Simulation summary

BaTiSi2O7 (C2) by DFT (r2SCAN) => electrons per atom (filled shells, Ba 5p) 5.9, band centre from the valence band top (filled shells, Ba 5p) -9.82 eV, electrons per atom (filled shells, Ti 3d) 1.9, band centre from the valence band top (filled shells, Ti 3d) -3.40 eV, electrons per atom (filled shells, Si 3p) 0.9, band centre from the valence band top (filled shells, Si 3p) -4.31 eV
SbAsSe3 (Pnma, No. 62) by r2SCAN+rVV10 => electrons per atom (filled shells, Se 4p) 4.4, band centre from the valence band top (filled shells, Se 4p) -2.77 eV
Sc12C5O (C2/m, No. 12) by DFT (r2SCAN) => states at the Fermi level 0.46 per eV per atom
D03 Fe3Ni by DFT (r2SCAN) (remark: metallic, and in good metals electrons carry most of the heat) => bulk over shear modulus 2.02, longitudinal sound speed 6.18 km/s, transverse sound speed 3.38 km/s, mean sound speed 3.76 km/s, Debye temperature 495 K, minimum lattice thermal conductivity 1.4 W/(m K)
K2PmInCl6 (R3) by r2SCAN+rVV10 => nearest neighbours (Pm–Cl) 2.71 Å, nearest neighbours (In–Cl) 3.05 Å, nearest neighbours (K–Cl) 3.06 Å
In3GaF6 (Fm-3m) by hybrid DFT (HSE06) => calculated band gap 2.93 eV
Y(SH)S (P2_1/m, No. 11) by DFT (r2SCAN) => hole mass (along c) 0.41 m_e, hole mass (normal to the bc plane) 1.0 m_e, hole mass (along b) 2.4 m_e
Hf6C4P (Cmcm, No. 63) by DFT (r2SCAN) => reflectance (450 nm) 45 %, reflectance (550 nm) 42 %, reflectance (633 nm) 44 %, reflectance (650 nm) 44 %